First-principles data

compound; case; functional; remark; Al 2p3/2 core-level shift with respect to the substrate line [eV]
bare α-Al2O3(0001); "surface Al atom (bonded to 3 O, and to Cl of the adsorbate; 0.3 Å above the adsorbate-free surface's top heavy atom; one of 3 alike) beside intact adsorbed NbCl5, coverage 0.73 per nm²"; HSE06 ΔSCF on r2SCAN+rVV10 geometries; "its lab check passed, but had no case like this; at best metastable, as a reacted form is lower"; 0.27